crystal, functional, shortest bond from adsorbate Mo to surface Mo [Å], shortest bond from adsorbate C to surface Mo [Å], shortest bond from adsorbate H to surface Mo [Å], longest Mo-C bond length within the adsorbate [Å], longest C-C bond length within the adsorbate [Å], longest C-H bond length within the adsorbate [Å]
Mo(CH2CHCH2)3(CH2CHCH) adsorbed on Mo(110), rev-vdW-DF2, 2.44, 2.13, 2.04, 2.50, 1.51, 1.15